Simulation summary

| formula | system | functional | remark | log10 of the uptake rate on Mo(110) over that on hydroxylated cristobalite (550 °C) |
|---|---|---|---|---|
| bare Mo(110) versus α-cristobalite SiO2(101) with 4.9 single silanols per nm² | initial uptake of MoOCl4 with no inhibitor, precursor pressure of 10 Pa | transition-state theory on optB88-vdW//r²SCAN+rVV10 (no better than guessing on published processes) | r2SCAN+rVV10 missed its lab check on sticking probabilities; first steps on ideal surfaces, not a film's selectivity; this approach missed its lab check on selectivity; uptake on Mo(110) may be too high; uptake on hydroxylated cristobalite may be too low | 2.9 |